Computed values

We ran DFT-r2SCAN on InRh3Tb2 in No. 166 and found that its mass per unit volume is 10.76 g cm⁻³, its energy relative to competing phases is 79 meV/atom and its Fermi-level density of states is 0.51 per eV per atom.